Calculated properties

| crystal | symmetry | theory | Hill-averaged shear modulus GH [GPa] | Young's modulus (Voigt–Reuss–Hill average) [GPa] | second-order elastic constant C11 [GPa] | second-order elastic constant C12 [GPa] | second-order elastic constant C13 [GPa] | second-order elastic constant C33 [GPa] |
|---|---|---|---|---|---|---|---|---|
| In2GaAlO6 | R3 | MACE-MPA-0 (machine-learned potential) | 81.32 | 210.1 | 320.3 | 146.0 | 91.98 | 241.4 |